- amorphous InGaZnO4, O atom (of a hydroxyl; neighbours Ga at 2.02 Å (which has 5 O), Zn at 2.02 Å (5 O), Ga at 2.08 Å (5 O); H at 0.970 Å; 0.97 Å from the defect) at interstitial H (charge +1; as a hydroxyl; nearest metals Ga at 2.4 Å, Ga at 2.7 Å, Zn at 2.7 Å, Ga at 2.8 Å and Ga at 3.2 Å): LAK with a full core hole on r2SCAN geometries (remark: such values missed their lab check; a learned potential made the glass; includes a lasting rearrangement of the glass) oxygen K-edge absorption threshold shift ΔE relative to the same atom in the absence of the defect 1.36 eV, defect-induced shift of the same atom's O K-edge absorption centroid 0.87 eV